(110)-oriented Zn2CuAg surface [#123], film thickness 8.5 Å
functional: DFT (LDA)
theoretical band gap: 0.00 eV

Al2Si2O7, (001) film, about 9 Å thick (on the ordered crystal's own axes)
functional: DFT-HSE06
electron affinity: 1.70 eV

AgCuS [Cmcm], (010) surface, 13.4 Å film
functional: DFT-PBEsol
electron affinity: 4.60 eV

3R-niobium disulfide, isolated sheet, 3 layers thick
functional: rVV10
density of states within about 0.2 eV of the Fermi level: 0.976 states/eV per atom

IrRu [#123]
functional: DFT-PBEsol
density of states within about 0.2 eV of the Fermi level: 0.928 states/eV per atom
mean Fermi velocity: 6.692 10⁵ m/s

Ti2CN [#123], neutral missing Ti atom (next to 4 C and 2 N), (001)-oriented, in-plane biaxial strain of +1%, supercell size 32 atoms
functional: DFT-PBEsol
density of states within about 0.4 eV of the Fermi level: 0.281 states/eV per atom

NiSi (nickel monosilicide) [#59], Zn incorporated on the Ni sublattice, doped with 25% zinc and biaxially strained by +0.75% in the (001) plane
functional: DFT-PBE
lattice constant a: 3.055 Å
lattice constant b: 3.296 Å
lattice constant c: 4.835 Å
mean distance from the doped site to its 10 nearest neighbours: 2.556 Å
change in volume per atom: 2.880 %

stishovite (silica) [#136], (001) slab, film thickness 12.1 Å
functional: r2SCAN+rVV10
electron affinity: 3.68 eV
expt.: SiO2 (phase not stated): electron affinity = 0.9 eV

SrLi2GeS4 [#121], ε_biaxial = +0.8%, strain plane (001)
functional: DFT (LDA)
theoretical widest gap near the Fermi level: 1.857 eV
theoretical gap between filled and empty levels: 1.857 eV
expt.: unstrained SrLi2GeS4 (tetragonal, I-42m): band gap = 3.75 eV

YCoO3 [R-3c]
functional: DFT-PBE
theoretical band gap: 0.37 eV

wurtzite CdSe [P63mc], (10-10) surface, 3.7 Å film
functional: rVV10
remark: doubtful: it includes the strain energy of another functional's geometry
surface energy: 0.34 J/m2

(11-20)-oriented SnGe4Si surface [#156], 8.3 Å slab, dangling bonds saturated with H
functional: DFT-PBE
ionization energy: 4.53 eV

alpha-Ga2O3 [R-3c], (0001) surface, 9.0 Å film
functional: rev-vdW-DF2
remark: doubtful: it includes the strain energy of another functional's geometry
surface energy: 1.30 J/m2

chalcopyrite LiGaTe2 [I-42d]
functional: DFT-PBEsol
energy of formation: -0.58 eV/atom

MgSc2GeO6 [P21/c], P substituting for O (site 1 of 3), 1 in 24
functional: DFT-HSE06
theoretical gap between filled and empty levels: 2.140 eV
net spin moment of the cell: 1 μB
largest spin moment on one atom: 0.329 μB

AlGaAs2 [#156]
functional: PET-MAD-S 1.6 (machine-learned potential)
volume: 22.9 Å³/atom